Calculated properties

| formula | symmetry | case | theory | remark | result |
|---|---|---|---|---|---|
| α-quartz silicon(IV) oxide | P3₂21 | Ga on the Si site complexed with a H interstitial, N↑ − N↓ equivalent to 1 μB at q = -1 and 0 μB at q = -2, higher-lying local minimum at q = -1 | DD-r²SCAN | one charge is never the lowest (negative U); the pair isn't bound at some charges; one vibration describes it poorly; the carrier moves to other atoms on the way, and a lower barrier may exist; such barriers missed their lab check, and real ones can be far lower | hole capture barrier from Marcus theory (initial charge state -2) 2.30 eV |
| intermediate in the gas-phase ligand metathesis TaF₅ + AlH₃ → TaHF₄ + AlH₂F | - | 2S+1 = 1, both reactant-side and product-side bonds present | ωB97M-V//ωB97X-D3(BJ) | not checked against measurements | enthalpy relative to the separated reactants at 298 K -127.7 kJ/mol |
| SbCl(OH)₅- + Cl- + H+ = SbCl₂(OH)₄- + H₂O (aqueous) | - | - | r²SCAN-D4/SMD//B3LYP-D4 with no outer waters and a literature proton hydration energy | not checked against measurements, and ωB97M-V/SMD's mean absolute error on binding constants is 8.1 log units | log K_eq at 25 °C 7.1 |
| Ru on the Si site at the (112)[11̄0] symmetric tilt grain boundary in C11b MoSi₂ | - | Γ = 1/0.82 atoms/nm² | r2SCAN meta-GGA | not checked against measurements; the solute relaxes over 1 Å off that site | segregation energy at the most stable site, relative to a substitutional site in bulk MoSi₂ (negative = favorable segregation) -2.69 eV |
| gas-phase reaction AlH2(MeCp) → AlH3 + cyclo[C(CH2)CHCHCHCH] | - | - | CCSD(T)//PBE0-D3(BJ) | the same calculation in ωB97M-V missed its lab check | ΔH_rxn at 298 K 190.2 kJ/mol |
| W(110), with half a layer of O in threefold hollows (2×1) | - | etch step *W + *OH + HF(g) → *W-F + H2O(g) (HF turning OH into H2O; once the site has reacted with 1 HF), 1.13 nm² supercell | rev-vdW-DF2//r²SCAN+rVV10 | not checked against measurements; a better way to the gas may need less | overall energy barrier, desorption included (largest energy rise from any state to any later state) 0.98 eV |
| (1̄11)-oriented monoclinic HfO₂ after surface hydroxylation (2.3 × 10¹⁴ terminal and 2.3 × 10¹⁴ bridging OH groups/cm²) | - | Hf atom (in C2H7HfO3; bonded to 3 O, and to 2 O of the surface) of the adsorbed product of the step O-Hf(OMe)3* + H2O → O-Hf(OH)(OMe)2* + MeOH (earlier: Hf(OMe)4 monomer binds at O-H and loses OMe as MeOH), surface coverage 0.76 nm⁻² | PBEsol ΔSCF on r²SCAN+rVV10 geometries | its lab check passed, but had no case like this; its calibration, in a metal, may not carry over; the product may have lower forms; less sure for a transition metal in a compound | Hf 4f7/2 XPS binding energy referred to the vacuum level of the surface before adsorption and calibrated to a single measured peak 21.14 eV |
| HfZrO4 | Pc | interstitial O, polar orthorhombic phase, Hf and Zr in alternate (001) planes, charge -1, spin 1/2, about C1 symmetry, nucleus: Zr with 8 O at 2.07 to 2.51 Å, 2.11 Å from the atom with the most spin | HSE06 hybrid DFT | this charge is never the stable one | ⁹¹Zr quadrupole coupling constant C_Q -41.8 MHz; electric field gradient asymmetry parameter 0.72; integrated spin magnetization in the atom's Voronoi volume -0.015 electrons; N_s↑ − N_s↓ in the atom's PAW sphere -0.003 electrons; integrated p spin density inside the atomic PAW sphere -0.001 electrons; d-projected spin magnetization within the atom's PAW sphere -0.011 electrons |
| Cl adatom on Rh(211) precovered with 5.6 CO per nm² | - | supercell area of 1.07 nm² | optB88-vdW//rev-vdW-DF2 | the same calculation in rev-vdW-DF2 missed its lab check on clean surfaces | binding energy to the surface (negative if bound) -3.34 eV; E_ads − E_ads(clean surface), positive if weaker 0.49 eV |
| gaseous Ir(OMe)2⁻ | - | anion of: dimethoxoiridium | ωB97M-V//ωB97X-D3(BJ) | - | ground state multiplicity M 3 |
| wurtzite GaN | P63mc | vacancy of Ga next to interstitial H, charge 0, spin 1, about Cs symmetry | DD-PBE0 on HSE06 geometries | - | total net spin on gallium atoms -0.02 electrons; total net spin on hydrogen atoms 0.01 electrons; total net spin on nitrogen atoms 2.01 electrons |
| aqueous oxidation of the Si-B bond of SiH2(OH)-BH3⁻ (a cluster model of boron-doped silicon) by HO2⁻ | - | one-step oxidation, [etchant] = 1 M, 3 extra explicit H2O | PBE0-D3(BJ)/SMD//B3LYP-D4 | this method missed its lab check; continuum solvation is poor at so high a charge | complexation free energy at 25 °C (reactant complex minus separated reactants) 14.5 kJ/mol; Gibbs energy of the transition state relative to the separated reactants (Si-O forms, B-O forms, Si-B breaks, O-O breaks and H transfer, 25 °C) 80.4 kJ/mol; Gibbs energy ΔG of the post-reactive complex relative to the reactants at infinite separation (25 °C) -453.6 kJ/mol |
| amorphous In-Zn-O with In:Zn = 5:1 | - | O atom (bonded to 3 In and 1 Zn; 3.06 Å from the defect) at interstitial H (charge -1; as a hydroxyl; nearest metals Zn at 2.4 Å, Zn at 2.5 Å, In at 2.7 Å, In at 2.7 Å and In at 3.5 Å) | r2SCAN meta-GGA | not checked against measurements; a learned potential made the glass; it may ionize in a larger cell; metals trap two of the electrons, and in HSE06 such forms are almost never as stable as charge +1; includes a lasting rearrangement of the glass; without the cell's charged background, about 0.2 eV higher per unit of positive charge; with the core hole its sign may differ | O 1s binding energy shift in the initial-state approximation, relative to the O mean in the pristine film 0.17 eV; initial-state O 1s core-level binding energy shift relative to the same atom in the defect-free structure 0.06 eV |
| (110) face of germanium capped with hydrogen atoms | - | reaction SiH4(g) + H* → SiH3* + H2(g) (exchange with a surface group; the molecule's Si atom gives one of its own H atoms to the leaving group, and takes the surface's) at a surface Ge atom, 1.36 nm² supercell | ωB97M-V//r²SCAN+rVV10 with a CCSD(T) cluster correction | not checked against measurements | E_ads of the unreacted molecule (negative = bound) -0.16 eV; E_rxn (separated products vs. separated reactants) -0.22 eV; reaction energy to the adsorbed product state, referenced to the separated reactants, before desorption -0.27 eV; desorption energy of the volatile product 0.05 eV |
| 4H-carborundum | P6₃mc | Bi on the Si site, polytype 4H, site Si_h, q = +1, N_def = 1E20 cm^-3, carrier scattering excluded, direction-averaged | r²SCAN + T-matrix and Boltzmann transport | this method missed its lab check on dopants that give free carriers; the defect's scattering is probably a little low | phonon thermal conductivity at 300 K with defect-induced force-constant changes but no mass difference 317 W/mK |
| Ag on Te's site in free-standing monolayer 2H-MoTe2 | - | - | HSE06 hybrid DFT | - | equilibrium charge state at midgap 0.00 e; maximum stable charge state 1 e; lower end of the range of stable charges -1 e |
| single In atom adsorbed on a suspended 2H-MoS₂ monolayer | - | - | r²SCAN+rVV10 + SOC | depends on the cell's size; a carrier spreads over the cell; such values missed their lab check | E(0/+1) - E_VBM 1.31 eV; E_CBM - E(0/+1) 0.42 eV; (+1/0) charge transition level relative to the vacuum level -4.81 eV |
| SiF₃ + H₂ abstraction channel of the gas-phase H + SiHF₃ reaction | - | - | ωB97X-D3(BJ) | - | H–H bond distance (new bond, second product) 0.76 Å; Mayer bond order (MBO) of the H–H bond formed in the second product 1.00 |
| amorphous InGaZnO4 | - | In atom (with a share of the trapped electrons; neighbours O at 2.13, 2.19, 2.38 and 2.61 Å; nearest metal Zn at 2.94 Å; 2.87 Å from the defect) at interstitial H (charge -1; as a hydroxyl; nearest metals Ga at 2.4 Å, Ga at 2.6 Å, Zn at 2.9 Å, In at 2.9 Å and Zn at 3.0 Å) | LAK on r²SCAN geometries | such values missed their lab check, which had only other elements; a learned potential made the glass; it may ionize in a larger cell; metals trap two of the electrons, and in HSE06 such forms are almost never as stable as charge +1; includes a lasting rearrangement of the glass | C_Q(¹¹⁵In) 211 MHz; quadrupolar asymmetry parameter η_Q 0.50 |
| the aqueous cleavage of the Ge-O bond of Ge(OH)3-OSi(OH)3 (a cluster model of SiGe's oxide) by acid hydrolysis with H3O⁺ | - | 3 further explicit waters, etchant at 1 mol/L, associative path | LC-ωPBE-D3(BJ)/SMD//B3LYP-D4 | this method missed its lab check; probably too high, as the hydronium must stay beside the bond | ΔG‡(25 °C, largest rise from reactants or any earlier minimum) 71.2 kJ/mol; common logarithm of the transition-state theory (TST) rate per bond per second in 1 molar etchant at 25 °C 0.3 |
| amorphous oxide with a metal composition of In:Ga:Zn = 3:1:2 | - | In atom (neighbours O at 2.13, 2.17, 2.20, 2.20, 2.26 and 2.27 Å; nearest metal Zn at 3.18 Å; 4.9 Å from the defect) at an O vacancy holding one H (charge 0; as H on metal; the missing O was bonded to 3 In; nearest metals In at 2.0 Å, In at 2.2 Å, In at 2.4 Å, Zn at 3.4 Å and Zn at 3.5 Å) | LAK on r²SCAN geometries | not checked against measurements; a learned potential made the glass; it may ionize in a larger cell; the isotropic part lacks core polarization; this form is never the stable one in HSE06 | isotropic ¹¹⁵In HFCC 59.5 MHz; ¹¹⁵In hyperfine coupling tensor principal component (smallest in magnitude) 58.6 MHz; ¹¹⁵In HFCC (intermediate-magnitude principal component) 58.7 MHz; principal ¹¹⁵In hyperfine coupling constant of greatest magnitude 61.3 MHz |
| elementary step SiIOC(CH₃)(CHC(CH₃)(O))* → SiOC(CH₃)(CHC(CH₃)(O))* + I* over the Si-terminated NiSi₂(111) slab | - | - | rev-vdW-DF2 | not checked against measurements | Δ_rE for separately adsorbed species -0.05 eV |
| gas-phase reaction Zr(NHtBu)(OMe)3 → Zr(NH2)(OMe)3 + Me2C=CH2 | - | - | transition-state theory on CCSD(T)//PBE0-D3(BJ) | not checked against measurements | log10(k∞/s⁻¹) at 200 °C -18.7; log10(k∞/s⁻¹) at 300 °C -13.1; log10(k∞/s⁻¹) at 400 °C -9.1 |
| gaseous Ge(O)H2⁺ | - | doublet, cation of: dihydridooxogermanium | ωB97X-D3(BJ) | the ion is at best metastable | Ge–O distance 1.725 Å; Ge(center)–H(ligand) distance 1.515 Å; angle H-Ge-H 132 °; bond angle ∠(H–Ge–O) 114 ° |